First-principles data

- Hg2As3Br [C2/c]: TM computed maximum gap around the Fermi energy 1.038 eV, computed ε(lowest unoccupied) − ε(highest occupied) 1.038 eV